First-principles data

When the gas-phase reaction HN(CH3)2 + SiH(OSiH3)3 → H2 + Si(OSiH3)3(N(CH3)2) (second reactant: a molecular model of a hydride; surface modeled: silica) is calculated with ωB97X-D3(BJ), the H-H distance (new bond in the first product) is 0.76 Å, the H-H Mayer bond order (new bond in the first product) is 1.00, the Si-N bond length in the second product (bond formed by the reaction) is 1.69 Å, the second-product Mayer bond order for the newly created Si–N bond is 1.21 and the Hirshfeld net atomic charge on the silicon atom at the site of reaction in the second product is 0.57 e.
When the reactant complex of the gas-phase reaction MoH2Cp2 + B(OH)(OSiH3)2 → MoH(OB(OSiH3)2)Cp2 + H2 (singlet; second reactant: a molecular model of boron's hydroxyl; surface modeled: silica) is calculated with ωB97X-D3(BJ), the H–H distance (bond formed in the reaction) is 1.77 Å and the Mayer bond index for the H-H bond formed by the reaction is 0.06.
When the transition state for gas-phase addition of H2 to RuO4 to form RuO2(OH)2 (singlet-state reaction) is calculated with ωB97X-D3(BJ), the interatomic distance of the H–H bond undergoing cleavage is 0.87 Å, the Mayer bond-order index for the dissociating H-H bond is 0.70, the H···O separation in the nascent bond is 1.59 Å and the Mayer bond order between the bond-forming H and O atoms is 0.18.
When an intermediate of the gas-phase oxidative addition Ru(acac)2(CO) + H2 → RuH2(acac)2(CO) (singlet, with both the old and the new bonds; acac: acetylacetonate) is calculated with ωB97X-D3(BJ), the scissile H–H bond distance is 0.85 Å, the breaking H–H bond order from Mayer analysis is 0.65 and the r(Ru–H) for the bond made in the reaction is 1.72 Å.
We ran ωB97X-D3(BJ) on an intermediate of the gas-phase oxidative addition Rh(EtCp) + H2 → RhH2(EtCp) (triplet, both the breaking and the forming bonds present) and found that its scissile H–H bond distance is 0.87 Å, its breaking H–H bond order from Mayer analysis is 0.64, its internuclear distance R(Rh–H) for the shorter bond formed on going from reactants to products is 1.72 Å, its Mayer bond order (MBO) of the shorter Rh–H bond made in the reaction is 0.38, its bond distance d_Rh–H of the longer bond created by the reaction is 1.73 Å and its MBO of the longer Rh–H bond formed by the reaction is 0.38.
When the gas-phase addition of H2 to RuOF4 to form RuH(OH)F4 is calculated with ωB97X-V (remark: spin-contaminated; a species has a lower, rearranged form), the H–H distance of the broken bond in the product is 4.30 Å, the product Mayer bond order (MBO) for the broken H–H bond is 0.00, the interatomic distance R(Ru-H) of the newly created bond in the product is 1.55 Å, the Ru-H Mayer BO (bond formed, product) is 0.91, the interatomic distance R(H-O) of the newly created bond in the product is 0.99 Å and the H-O Mayer BO (bond formed, product) is 0.95.
When the transition state of the gas-phase protolysis WH2Cp2 + HCl → WHCp2Cl + H2 (singlet-state reaction) is calculated with ωB97X-D3(BJ), the H–H distance of the bond being formed is 0.79 Å and the MBO of the forming H–H bond is 0.78.
We ran ωB97X-D3(BJ) on the gas-phase addition Ta((CH3)3CN)(N(CH3)2)3 + H2 → TaH((CH3)3CNH)(N(CH3)2)3 and found that its H–H distance of the broken bond in the product is 3.12 Å, its product Mayer bond order (MBO) for the broken H–H bond is 0.00, its interatomic distance R(Ta-H) of the newly created bond in the product is 1.78 Å, its Ta-H Mayer BO (bond formed, product) is 0.98, its interatomic distance R(H-N) of the newly created bond in the product is 1.02 Å and its H-N Mayer BO (bond formed, product) is 0.92.